DFT results

Within PW91, ordered Ba₀.₅Ca₀.₅SnO₃ (Fm3̄m) (remark: doubtful: the cell and its end members may not have kept one structure) is found to have an energy of mixing ΔE_mix (reference states: BaSnO₃ and CaSnO₃, both in space group Pm3̄m) of 10.39 meV atom⁻¹.